First-principles data

compound  symmetry  method  net moment [μB per atom]
monoclinic CuLi5O8P2  P2_1/m, no. 11  r²SCAN+U  0.0